Simulation summary

PBE predicts that the point defect Zn_Al in trigonal HfTaAlC [P3̄m1] (sublattice concentration 1/8) has a substitutional energy of 0.59 eV.
r²SCAN predicts that the point defect Sb_Ge in orthorhombic Sn₂GeSiO₈ [Cmmm] (sublattice concentration 1/4) has a substitutional energy of 1.92 eV.
PBE predicts that rhombohedral CdNiSe₂ [R3m] has a cell volume per atom of 24.0 Å³/atom.
PET-OMAD-S (machine-learned potential) predicts that the monoclinic HfTiO₄ (100) surface [C2/m] (15.1 Å thick) has a surface energy σ of 1.04 J/m².
PBE predicts that monoclinic FeCo₂Ni₂ [C2/m] (remark: doubtful: it includes the strain energy of another functional's geometry) has a heat of formation of 0.01 eV per atom.
MACE-MPA-0 (machine-learned potential) predicts that the point defect Al_Sn (site 2 of 2) in monoclinic Sn₂Si₃Ge₅ [Cm] (sublattice concentration 1/6) has a substitutional energy of -0.14 eV.
PBEsol gives rutile VO2 [P42/mnm] a unit cell dimension a of 4.540 angstrom, a lattice constant c of 2.807 angstrom, a calculated density of 4.762 g/cm3, a mean nearest-neighbour (NN) spacing of 1.907 angstrom and a minimum nearest-neighbour distance of 1.907 angstrom. Experiment gives it a = 4.53, c = 2.869 Å (rutile, high-temperature tetragonal phase) and a density of 4.65 g/cm³ (tetragonal, theoretical density).
PBEsol predicts that the point defect In_Mo (next to 4 S and 2 Se) in a sheet of Mo₂SeS₃ (with 25% indium) has a net magnetic moment of the simulation cell (spin only) of 0.999 μB and a highest spin moment of any atom of 0.121 μB.
r²SCAN+rVV10 predicts that a neutral Mo vacancy in A15 Mo3Al [Pm-3n] (32-atom cell, Al-rich) (remark: doubtful: it includes the strain energy of another functional's geometry) has an E_f of 3.54 eV.
MACE-MPA-0 (machine-learned potential) predicts that rhombohedral MgInAlO₄ [R3m] has a G_Hill of 66.61 GPa, an E_Hill of 174.6 GPa, a C11 of 236.2 GPa, a C12 of 119.4 GPa, a C13 of 104.1 GPa and a C33 of 257.4 GPa.
optB88-vdW gives monoclinic ZrTiSi₄ [P2₁/m] a density of states N(E) averaged over approximately EF ± 0.4 eV of 0.280 states/eV per atom.
PBEsol predicts that Ge substituting for Si in FeB-type TiSi [Pnma] (12.5% Ge) has a density of states N(E) averaged over approximately EF ± 0.4 eV of 0.403 states/eV per atom.
rev-vdW-DF2 gives a two-dimensional structure of monoclinic SnGeBi₄Te₈ [C2/m] (2-layer slab) a calculated energy gap of 0.57 eV.
r²SCAN predicts that the point defect Ti_Nb in rhombohedral Nb₂CN [R3̄m] (with 12.5% titanium) has a unit cell dimension a of 3.134 angstrom, a lattice constant c of 15.41 angstrom, an average of the 6 shortest interatomic distances from the doping site of 2.186 angstrom and a volume change per atom of -1.380 %.
WC predicts that the MoAlB MAB phase (001) surface (9.3 Å thick) has a density of states N(E) averaged over approximately EF ± 0.2 eV of 0.432 states/eV per atom.
PBE predicts that tetragonal CeRu₂Si₂ [I4/mmm] (remark: doubtful) has a density of states N(E) averaged over approximately EF ± 0.2 eV of 1.147 states/eV per atom and a spin polarisation near the Fermi level of 37.43 %.